{"compound": "InB2P3", "space_group": "P3m1", "method": "DFT-PBEsol", "cell volume per atom [Å^3/atom]": 15}
{"compound": "Mg3Cd2ZnTe6", "space_group": "P3m1, no. 156", "method": "PET-OMat-S+D3(BJ) (machine-learned potential)", "formation enthalpy [eV/atom]": -0.6}
{"compound": "orthorhombic LaGaO3", "system": "ε_biax = +1.5% in the (001) plane", "experiment": "unstrained LaGaO3 (orthorhombic perovskite, Pnma): band gap = 4.4 eV", "method": "DFT-r2SCAN", "computed min. direct gap [eV]": 4.380}
{"compound": "LaTi3", "space_group": "P-6m2, no. 187", "method": "DFT-PBEsol", "cell volume per atom [Å^3/atom]": 20}
{"compound": "NaInS2", "space_group": "P-3m1", "method": "DFT-r2SCAN", "CBM effective mass [m_0]": 0.53}
{"compound": "LaYAgAl", "space_group": "P4mm", "method": "DFT-PBEsol", "lowest optical phonon frequency at Γ (imaginary shown as negative) [cm⁻¹]": 77.39}
{"compound": "Au2Ge2BiSb", "space_group": "Pm, no. 6", "system": "+0.5% [001] uniaxial strain", "method": "r2SCAN+SOC", "computed E_g [eV]": 0.0}
{"compound": "Cs2LiGaCl6", "space_group": "Fm-3m, no. 225", "system": "under 1 GPa pressure", "method": "DFT-r2SCAN", "remark": "without LO-TO splitting", "highest phonon wavenumber at q = 0 (without LO–TO splitting) [cm⁻¹]": 290}
{"compound": "LiNi2AsP", "space_group": "Cmcm, no. 63", "method": "DFT-r2SCAN", "cell volume per atom [Å^3/atom]": 14}
{"compound": "Mg3BN3", "space_group": "P4/mmm, no. 123", "method": "DFT-r2SCAN", "CBM effective mass [m_0]": 0.30}
{"compound": "MnSnBr6", "space_group": "R-3", "method": "DFT-r2SCAN", "formation enthalpy [eV/atom]": -1.0}
{"compound": "SnBi2Se2Te2", "space_group": "R3m", "method": "rVV10", "remark": "without LO-TO splitting", "highest phonon wavenumber at q = 0 (without LO–TO splitting) [cm⁻¹]": 155}
{"compound": "cubic CdSe", "space_group": "F-43m, no. 216", "system": "ε_biax = -1% in the (110) plane", "method": "DFT-r2SCAN", "strain-induced change in total energy [meV atom⁻¹]": 1.580, "average of the two in-plane principal stresses (tension taken as positive) [GPa]": -0.757}
{"compound": "FeVF6", "space_group": "Fm-3m, no. 225", "method": "DFT-PBEsol", "remark": "not the ground state; doubtful: the cells may be in different spin or electronic states, so their differences needn't come from the stated change", "magnetic moment per atom [μB/atom]": 0.7}
{"compound": "K2GeCl6", "space_group": "I4/m, no. 87", "method": "DFT-PBEsol", "polycrystalline shear modulus in the Voigt-Reuss-Hill approximation [GPa]": 5.35, "VRH Young's modulus [GPa]": 14.25, "single-crystal elastic constant C11 [GPa]": 25.27, "single-crystal elastic constant C12 [GPa]": 6.18, "single-crystal elastic constant C13 [GPa]": 11.37}
{"compound": "NaAlSiO4", "space_group": "I-4", "experiment": "Na2Al2Si2O8 (phase not stated): formation enthalpy = -4163.5 kJ/mol (298 K)", "method": "vdW-DF-cx", "formation enthalpy [eV/atom]": -2.8}
{"compound": "CsAcSe2", "space_group": "P63/mmc, no. 194", "method": "DFT (LDA)", "CBM effective mass [m_0]": 0.51}
{"compound": "K3CrMo2O6", "space_group": "C2/m, no. 12", "method": "DFT-r2SCAN", "remark": "not the ground state; doubtful: the cell isn't fully relaxed", "formation enthalpy [eV/atom]": -1.8}
{"compound": "Ni3Sb", "space_group": "I4/mmm", "method": "r2SCAN+rVV10", "electronic density of states near the Fermi level (within about 0.2 eV) [states/eV per atom]": 0.715, "average Fermi velocity [10⁵ m/s]": 4.110}
{"compound": "CaAl2Ge2O8", "space_group": "P-3", "method": "DFT-PBEsol", "formation enthalpy [eV/atom]": -2.5}
{"compound": "Hf3InN4", "space_group": "Pm-3m, no. 221", "method": "DFT-PBEsol", "longitudinal wave speed c_L in a polycrystal [km s⁻¹]": 5.686, "shear sound speed (polycrystalline) [km s⁻¹]": 3.114, "Θ_D (elastic) [K]": 454.4}
{"compound": "Mg2Ge2As3P", "space_group": "C2, no. 5", "method": "DFT-r2SCAN", "CBM effective mass [m_0]": 0.13}
{"compound": "Cu2ZnGeSeS3", "space_group": "Cm", "method": "DFT-HSE06", "computed E_g [eV]": 1.5}
{"compound": "Cu2AuIn", "space_group": "P4/mmm, no. 123", "method": "DFT-HSE06", "incompressibility [GPa]": 115}